[PBEsol] Mg/O co-substituted wurtzite Al0.75Sc0.25N (4.17% of cation sites Mg, 4.17% of anion sites O), stress-free, one quasi-random Al34Sc12Mg2N46O2 cell, single domain (remark: the same calculation in r2SCAN+rVV10 missed its lab check): d33 = 20.9 pm/V, d31 = -7.7 pm/V, d15 = -3.1 pm/V, clamped-film piezoelectric coefficient d33,f along c = 11.60 pm/V
[PBEsol] wurtzite AlN with 8.33% In on the cation sublattice, the In atoms occupying only every other basal plane, stress-free, Al44In4N48 cell, single domain (remark: the same calculation in r2SCAN+rVV10 missed its lab check): d33 = 5.7 pm/V, d31 = -2.5 pm/V, d15 = -3.5 pm/V, clamped-film piezoelectric coefficient d33,f along c = 4.24 pm/V
[HSE06] polar orthorhombic (Pca21) ZrO2 with Ga on 3.12% of the cation sites and F on 1.56% of the anion sites, stress-free, one quasi-random Zr31GaO63F cell, single domain, axis 1 the long one and 3 along the polarization as counted from fluorite (remark: not checked against measurements): d33 = -1.6 pm/V, d31 = -5.4 pm/V, d32 = -2.4 pm/V, d15 = -5.3 pm/V, d24 = 7.9 pm/V, clamped-film piezoelectric coefficient d33,f along c = -3.65 pm/V
[r2SCAN+rVV10] wurtzite AlN with In on 16.7% of the cation sites and Gd on 16.7% of the cation sites, stress-free, one quasi-random Al32In8Gd8N48 cell, single domain (remark: this method missed its lab check): d33 = 8.4 pm/V, d31 = -3.8 pm/V, d15 = -5.4 pm/V, clamped-film piezoelectric coefficient d33,f along c = 5.38 pm/V